Relaxed structures from a DFT study of a Si vacancy near the interface of SiO2 on 4H-SiC(1-100)

They can include metastable forms and reference structures, such as a clean host or a free molecule. Learned potentials proposed many of the starting structures, and made any amorphous part.

A periodic cell (C160H8O138Si223, charge +2), relaxed in HSE06:
529
Lattice="12.3112 10.0772 0 -12.3112 10.0772 0 -0.1149 0.7693 25.09" pbc="T T T"
Si -4.69 5.186 0.196
Si 4.458 5.275 0.153
C 7.73 6.982 0.231
C -4.542 7.109 0.22
C 1.478 7.191 0.247
C 4.604 7.167 0.16
C -7.685 7.258 0.174
H 3.044 10.024 0.176
H -9.289 10.057 0.193
Si -4.74 15.116 0.189
Si 4.532 15.39 0.179
Si 1.442 5.309 0.313
Si 1.484 15.386 0.327
C 1.502 17.28 0.254
Si -1.575 5.153 0.359
C -1.569 7.053 0.38
Si -1.58 15.187 0.382
C -1.586 17.082 0.38
C -6.69 12.944 1.002
Si 2.96 2.826 1.089
C -3.165 4.546 1.136
Si 6.161 7.744 1.063
Si -6.126 7.794 1.084
Si 3.049 7.758 1.137
Si 6.103 12.771 1.142
Si 3.046 12.878 1.121
C -6.331 14.418 1.067
C 6.075 14.671 1.057
Si -3.131 2.693 1.232
Si -0.032 2.651 1.164
C -0.027 4.539 1.183
C 2.999 4.69 1.184
Si -3.091 7.741 1.236
Si 9.195 7.72 1.21
Si -9.248 7.788 1.151
Si -0.03 7.763 1.202
C -0.074 9.643 1.207
C 3.051 9.625 1.199
C 6.171 9.631 1.169
C 9.185 9.624 1.189
C -9.255 9.668 1.218
C -6.107 9.749 1.248
C -3.11 9.663 1.229
Si 0.014 12.735 1.176
C -3.204 14.58 1.196
C -0.012 14.613 1.192
C 3.042 14.777 1.193
Si -0.036 17.83 1.19
C -0.078 19.712 1.204
Si -3.072 12.771 1.395
C -7.663 12.292 1.905
C 1.534 2.089 2.034
Si -7.713 10.327 2.036
Si 1.514 10.273 2.049
Si 4.601 10.275 2.026
C 1.55 12.168 2.036
C 4.56 12.179 2.005
C -1.571 2.073 2.078
Si 10.716 10.25 2.104
Si -10.819 10.27 2.057
Si -1.553 10.252 2.138
Si 7.664 10.254 2.098
C -1.521 12.14 2.128
C 7.635 12.157 2.074
Si -4.586 10.191 2.189
C 6.151 7.063 2.842
Si -6.197 5.221 2.881
Si -3.128 5.202 2.928
Si 6.086 5.16 2.887
C -6.15 7.137 2.867
C 3.053 7.136 2.921
Si -3.126 15.296 2.949
C -0.021 17.178 2.949
C 3.062 17.23 2.928
Si -0.034 5.2 2.958
Si 3.028 5.259 2.957
C -3.093 7.103 2.973
C -0.021 7.1 2.954
Si -0.019 15.281 2.964
Si 3.053 15.338 2.958
C -3.098 17.175 2.965
Si -1.569 2.697 3.84
Si 1.515 2.712 3.819
C -4.666 4.595 3.805
C -1.583 4.586 3.822
C 1.508 4.597 3.844
C 4.572 4.607 3.816
Si -4.633 7.71 3.84
Si 1.517 7.747 3.835
Si 4.607 7.738 3.784
Si 7.663 7.719 3.814
Si -7.705 7.765 3.789
C -10.808 9.639 3.827
C 1.512 9.634 3.824
C 4.605 9.628 3.802
C 7.667 9.608 3.848
C -7.711 9.674 3.803
Si -4.57 12.746 3.831
Si -7.716 12.826 3.782
Si 1.538 12.786 3.824
Si 4.583 12.788 3.8
Si 7.655 12.778 3.833
C -4.664 14.626 3.78
C -1.575 14.664 3.83
C 1.521 14.676 3.847
C 4.593 14.684 3.807
Si -1.557 17.808 3.848
Si 1.516 17.827 3.834
Si -1.549 7.72 3.861
C -4.618 9.622 3.908
C -1.556 9.609 3.878
C 10.737 9.617 3.858
Si -1.52 12.783 3.882
C -6.159 12.149 4.621
Si -0.032 0.183 4.728
C -0.022 2.08 4.705
Si -9.265 10.267 4.704
Si -6.186 10.26 4.727
Si -0.006 10.257 4.742
Si 3.062 10.257 4.703
Si 6.129 10.258 4.711
Si 9.202 10.25 4.738
C -3.063 12.138 4.739
C 9.202 12.15 4.716
C -9.24 12.162 4.66
C 0.005 12.155 4.728
C 3.061 12.155 4.7
C 6.118 12.153 4.69
Si -3.065 10.244 4.781
Si -4.648 5.218 5.595
Si -1.572 5.218 5.605
Si 1.505 5.227 5.623
Si 4.586 5.232 5.597
C -7.706 7.134 5.569
C -4.636 7.114 5.605
C -1.557 7.108 5.622
C 1.516 7.119 5.61
C 4.601 7.121 5.57
C 7.669 7.098 5.581
Si -4.65 15.284 5.592
Si -1.564 15.303 5.61
Si 1.514 15.304 5.624
Si 4.594 15.307 5.586
C -1.559 17.189 5.613
C 1.516 17.199 5.609
Si -6.165 12.781 6.442
Si -0.031 2.704 6.482
C -3.104 4.59 6.482
C -0.04 4.593 6.497
C 3.054 4.594 6.49
Si -6.174 7.743 6.482
Si -3.093 7.733 6.509
Si -0.023 7.738 6.515
Si 3.063 7.742 6.487
Si 6.137 7.74 6.473
C -9.26 9.634 6.473
C -6.174 9.634 6.483
C -3.082 9.623 6.526
C -0.019 9.626 6.506
C 3.054 9.629 6.477
C 6.136 9.626 6.477
C 9.214 9.624 6.501
Si -9.257 12.784 6.456
Si -3.084 12.781 6.514
Si -0.016 12.784 6.501
Si 3.054 12.781 6.475
Si 6.129 12.778 6.461
Si 9.212 12.776 6.493
C -6.189 14.66 6.453
C -3.101 14.665 6.479
C -0.035 14.672 6.501
C 3.06 14.674 6.493
C 6.123 14.669 6.463
Si -3.101 17.814 6.491
Si -0.026 17.818 6.509
Si 3.061 17.82 6.485
C -0.028 19.706 6.495
C 1.509 2.078 7.337
C -7.707 12.152 7.294
C -4.638 12.152 7.34
C 4.596 12.152 7.324
C 7.667 12.153 7.348
C -1.556 2.083 7.388
Si -10.802 10.261 7.373
Si -7.72 10.257 7.355
Si -4.631 10.259 7.38
Si -1.543 10.262 7.414
Si 1.519 10.261 7.383
Si 4.596 10.257 7.356
Si 7.674 10.26 7.371
Si 10.752 10.262 7.396
C -1.546 12.161 7.4
C 1.511 12.155 7.361
C -6.164 7.115 8.242
C 6.147 7.111 8.236
Si -6.185 15.298 8.232
Si 6.125 15.299 8.236
Si -3.099 5.222 8.267
Si -0.048 5.222 8.284
Si 3.055 5.221 8.282
C -3.095 7.115 8.273
C -0.033 7.115 8.29
C 3.065 7.114 8.266
Si -3.098 15.305 8.266
Si -0.044 15.303 8.287
Si 3.058 15.299 8.284
C -3.098 17.195 8.262
C -0.035 17.194 8.286
C 3.066 17.195 8.265
Si 1.494 2.695 9.115
C -4.653 4.592 9.091
C 1.492 4.585 9.141
Si -7.687 7.73 9.142
Si 4.626 7.729 9.14
Si 7.678 7.746 9.148
C -10.806 9.628 9.146
C -7.711 9.615 9.113
C -4.625 9.631 9.141
C 4.601 9.613 9.116
C 7.684 9.63 9.137
Si -7.709 12.781 9.063
Si -4.643 12.783 9.118
Si 1.496 12.774 9.132
Si 4.598 12.78 9.079
Si 7.667 12.782 9.119
C -4.652 14.669 9.086
C 1.494 14.664 9.146
Si -1.555 2.709 9.181
C -1.581 4.601 9.206
C 4.612 4.591 9.154
Si -4.632 7.745 9.154
Si -1.575 7.744 9.191
Si 1.518 7.741 9.156
C -1.545 9.634 9.181
C 1.508 9.627 9.155
C 10.76 9.635 9.169
Si -1.55 12.79 9.192
C -1.58 14.681 9.207
C 4.612 14.67 9.162
Si -1.579 17.824 9.184
Si 1.517 17.819 9.152
C -9.25 12.121 9.889
C -6.198 12.145 9.94
C 3.06 12.121 9.908
Si -9.248 10.225 10.002
Si 3.067 10.225 10.009
Si -6.179 10.262 9.987
Si -3.088 10.272 10.046
Si 6.133 10.263 9.988
Si 9.22 10.272 10.041
C 6.114 12.145 9.95
C -3.111 12.155 10.009
C 9.2 12.155 10.01
C -0.007 2.094 10.092
Si -0.014 10.268 10.091
C -0.007 12.173 10.105
Si -0.019 20.345 10.079
Si -4.661 5.232 10.84
Si -4.661 15.311 10.837
Si 1.484 5.232 10.912
C -7.643 7.112 10.922
C -4.628 7.132 10.93
C 1.521 7.123 10.927
C 4.669 7.111 10.92
C 7.682 7.132 10.926
Si 1.485 15.312 10.916
C 1.521 17.202 10.925
Si 4.651 5.218 10.972
Si -1.592 5.253 11.017
C -1.598 7.148 10.991
Si -1.593 15.334 11.017
Si 4.651 15.296 10.977
C -1.6 17.227 10.986
Si -9.271 12.773 11.592
Si 3.041 12.776 11.606
C 3.036 4.584 11.726
C -6.17 9.678 11.748
C 6.141 9.678 11.749
Si -6.241 12.752 11.697
Si 6.071 12.752 11.704
C 3.037 14.665 11.734
C -3.19 4.563 11.774
Si 3.114 7.694 11.767
Si -6.133 7.805 11.824
Si -0.027 7.759 11.808
Si 6.178 7.805 11.823
C -9.233 9.567 11.779
C 3.08 9.566 11.787
C -3.086 9.696 11.83
C 9.224 9.695 11.826
Si -3.099 12.762 11.785
Si 9.213 12.761 11.784
C -6.102 14.624 11.838
C -3.191 14.641 11.772
C 6.21 14.625 11.844
Si -0.029 17.838 11.802
Si 3.113 17.772 11.768
Si -0.008 2.748 11.912
C -0.043 4.644 11.916
Si -3.136 7.819 11.87
C -0.013 9.623 11.882
Si -0.009 12.83 11.922
C -0.044 14.726 11.92
Si -3.137 17.897 11.868
C -0.016 19.702 11.873
C 1.62 2.047 12.635
Si -7.716 10.279 12.637
Si 4.597 10.279 12.643
C 1.619 12.129 12.645
C -7.793 12.167 12.569
C -4.706 12.199 12.619
C 4.519 12.169 12.582
C 7.608 12.199 12.622
C -1.571 2.085 12.698
Si -10.737 10.218 12.68
Si 1.576 10.223 12.685
Si -4.66 10.333 12.659
Si 7.652 10.334 12.658
C -1.574 12.165 12.703
Si -1.545 10.293 12.788
Si 10.764 10.291 12.782
O -3.616 4.943 13.125
O -3.619 15.02 13.122
O 3.285 6.918 13.214
O 3.283 17.002 13.219
O -0.075 7.094 13.303
O -0.076 17.178 13.299
Si 2.987 5.33 13.433
O -5.925 7.507 13.449
O 6.386 7.507 13.448
Si 2.988 15.412 13.44
O -3.342 7.568 13.496
Si -5.158 14.524 13.505
Si 7.157 14.522 13.509
O -3.344 17.646 13.495
Si 0.08 5.499 13.608
Si 0.08 15.585 13.609
H -1.636 2.478 13.722
H -1.644 12.555 13.727
O 2.128 2.525 13.912
O 2.125 12.606 13.922
O -4.999 12.912 13.855
O 7.319 12.911 13.859
H -7.678 9.829 14.042
H 4.639 9.826 14.047
Si -8.545 12.855 14.104
Si 3.764 12.857 14.116
O 1.563 5.242 14.174
O -10.574 9.703 14.206
O -4.703 9.729 14.171
O 1.738 9.724 14.214
O 7.61 9.731 14.171
O 1.563 15.326 14.178
O 4.002 4.401 14.301
Si -4.655 8.103 14.323
Si 7.654 8.106 14.324
O 4 14.481 14.31
O -1.488 9.839 14.36
O 10.82 9.832 14.353
O -5.679 5.119 14.841
O -0.927 5.076 14.793
O -5.683 15.198 14.837
O -0.923 15.171 14.8
O -8.112 12.168 15.472
O 4.191 12.166 15.483
O 2.797 7.753 15.734
Si 1.768 9.013 15.661
Si 1.761 19.083 15.662
O 2.783 17.819 15.768
O -4.655 7.833 15.915
O 7.649 7.842 15.918
Si -1.122 9.428 15.889
Si -1.13 19.503 15.885
O 0.241 8.546 15.956
O 0.233 18.619 15.955
Si -0.983 4.689 16.362
O -7.238 6.419 16.446
O 5.078 6.421 16.45
Si -0.97 14.773 16.367
Si -6.204 15.248 16.363
Si 6.102 15.245 16.364
O -1.314 3.109 16.471
O -1.293 13.191 16.457
O -2.35 8.686 16.597
O -2.363 18.778 16.602
O -10.022 10.114 16.73
O 2.292 10.107 16.746
Si -8.317 7.537 16.839
Si 3.988 7.535 16.823
O -0.805 10.712 16.797
O 11.508 10.712 16.782
Si -8.112 12.926 16.903
Si 4.201 12.921 16.916
O -6.83 13.879 16.948
O 5.486 13.871 16.948
O 2.946 3.852 17.089
O 0.447 4.935 17.119
O -2.186 5.469 17.085
O -7.682 9.038 17.083
O 4.629 9.028 17.092
O 2.959 13.935 17.109
O 0.457 15.016 17.13
O -2.174 15.549 17.094
O -4.889 5.283 17.235
Si -3.802 8.363 17.224
Si 8.497 8.375 17.231
O -4.877 15.351 17.226
Si -0.632 2.042 17.474
Si -0.617 12.128 17.468
O 0.914 2.435 17.721
Si -8.715 10.166 17.698
Si 3.599 10.156 17.713
O 0.931 12.514 17.718
Si 1.522 3.931 17.821
Si 1.532 14.013 17.837
O -4.524 9.655 17.945
O -8.121 11.659 17.913
O 4.192 11.651 17.925
Si -3.521 5.548 17.992
O 7.769 9.657 17.967
Si -3.515 15.631 17.991
O 3.247 7.113 18.208
O 3.304 17.198 18.25
O -3.645 7.155 18.327
O -3.651 17.236 18.325
O -1.298 2.119 18.937
O -1.279 12.24 18.931
O -3.448 4.384 19.137
O -3.44 14.476 19.146
O -9.122 9.628 19.173
O 3.196 9.604 19.185
O 1.785 4.348 19.36
O 1.795 14.429 19.375
Si 3.321 8.025 19.543
Si -4.299 10.234 19.471
Si 7.979 10.228 19.503
Si -8.988 8.06 19.568
O -2.735 9.813 19.637
O 9.542 9.808 19.673
O -4.428 11.89 19.749
O 7.85 11.89 19.792
O 4.79 7.76 20.155
O -7.549 7.839 20.258
Si -3.767 13.346 20.286
Si 8.523 13.362 20.307
O -0.634 8.199 20.377
O -5.314 9.369 20.448
O 2.043 17.75 20.445
O -0.657 18.267 20.407
Si -1.075 2.176 20.536
O 2.064 7.637 20.458
O 6.968 9.329 20.466
Si -1.043 12.279 20.529
Si 1.165 4.355 20.843
Si -1.652 9.419 20.757
Si -1.691 19.473 20.792
Si 1.196 14.449 20.87
O 0.157 3.106 21.005
O 0.372 5.762 21.047
O 0.18 13.202 21.027
O -2.445 2.829 21.091
Si 0.599 7.368 21.063
Si 6.081 8.076 21.06
Si -6.224 8.17 21.104
O 11.469 10.748 21.099
O -0.796 10.765 21.063
O -2.426 12.904 21.086
O 0.393 15.851 21.068
Si 0.597 17.458 21.078
O 6.909 6.688 21.266
O -5.428 6.769 21.324
O -4.57 14.25 21.415
O 7.761 14.329 21.419
O 2.392 4.154 21.928
O 2.426 14.258 21.949
O -2.636 9.039 21.981
O 9.626 8.958 21.989
Si -4.538 5.702 22.169
Si -4.545 15.705 22.151
O -3.101 6.486 22.378
O -3.102 16.463 22.37
O 5.458 8.35 22.525
O 0.625 7.893 22.583
O -6.773 8.594 22.568
O 0.655 17.992 22.595
Si -2.942 7.945 23.089
Si -2.971 17.924 23.087
O 2.912 9.005 23.162
O -9.361 9.054 23.16
Si 2.693 4.518 23.462
Si 2.738 14.619 23.491
Si 4.459 8.937 23.615
O 4.052 5.417 23.741
O -5.006 5.504 23.726
Si 1.376 8.807 23.653
Si -7.832 9.061 23.661
O -11.545 10.324 23.705
O 0.697 10.303 23.691
O -5.028 15.474 23.71
Si 1.417 18.899 23.659
O 4.96 10.49 23.765
O 4.078 15.55 23.762
O 1.424 5.424 23.915
O -7.414 10.666 23.898
O 7.645 10.95 23.877
O 10.489 10.932 23.918
O -4.763 11.142 23.942
O 1.446 15.511 23.926
H -1.632 5.526 24.033
O 7.965 8.144 23.952
O -4.294 8.328 23.962
O -1.89 11.044 23.954
O -1.665 8.157 24.077
H -1.692 15.507 24.072
O -1.69 18.137 24.064
Si -0.338 1.04 24.579
O 2.841 3.276 24.551
Si -0.364 11.132 24.586
Si 6.175 11.183 24.569
Si 9.063 11.268 24.617
O 2.871 13.373 24.567
Si -6.188 11.322 24.701
Si -3.305 11.316 24.679
O -0.1 2.658 24.782
O -0.113 12.745 24.791
O 5.971 12.791 24.762
O 9.074 12.888 24.829
O -3.417 12.912 25.023
O -6.367 13.027 25.062
